Formula	Space group	System	Theory	Result
K2Ag2TiS4	P1	-	r2SCAN	threshold energy for strong absorption (10 per micrometer) 2.249 eV; R at 589 nm 22.25 %; optical constant n at 589 nm 2.735; absorption index k at 589 nm 0.347; optical constant n at 193 nm 1.853; absorption index k at 193 nm 1.135
CdIn2Se4	I41/amd	Zn_In defect, substitution level 1/8	r2SCAN	a-axis length 8.030 Å; c-axis length 11.43 Å; mean dopant–neighbour distance over the 6 closest atoms 2.660 Å; change in cell volume per atom -1.547 %
AgZn2AlS4	I-42m	Hg_Al defect, substitution level 1/4	HISS	calculated maximum gap around the Fermi energy 2.540 eV; calculated energy gap between occupied and unoccupied states 0.000 eV; largest on-site spin moment 0.157 μ_B
Ba3Lu2O6	I4/mmm	-	HSE06	calculated band gap 3.9 eV
Rh2Au3Zn4	P-3m1	-	r2SCAN	formation energy -0.3 eV atom⁻¹
Sc2InN3	Pmmm	-	evGW0@PBEsol	calculated maximum gap around the Fermi energy 1.609 eV; calculated energy gap between occupied and unoccupied states 1.609 eV
CaY3Ni8	Cm	Cu substituting for Ni (site 3 of 4), 1 in 24	r²SCAN+rVV10	mean density of states in a window of roughly ±0.4 eV centred on E_F 0.725 states/eV per atom
In5Al3P2As6	Cm	Ge substituting for P (next to 2 Al and 2 In), 1 in 4	r2SCAN	a-axis length 27.48 Å; lattice constant b 4.178 Å; c-axis length 7.205 Å; mean dopant–neighbour distance over the 4 closest atoms 2.550 Å; change in cell volume per atom 0.873 %
ordered CdSe0.75Te0.25	Pm	neutral H_i defect, 32-atom supercell, referenced to the pure elements	PBEsol	formation energy 1.7 eV
fergusonite YNbO4	C2/c	Br_O defect (4-fold site), substitution level 1/16	PBEsol	total spin moment m_s of the cell 1 μ_B; largest on-site spin moment 0.415 μ_B
Sc2Pt4ZnSi3	P-4m2	neutral Zn-on-Si antisite (8-fold site), 30-atom cell	r2SCAN	mean density of states in a window of roughly ±0.4 eV centred on E_F 0.547 states/eV per atom
MoNi8	I4/mmm	(100) slab, slab thickness = 14.9 Å	MACE-MPA-0 (machine-learned potential)	surface formation energy 2.7 J/m^2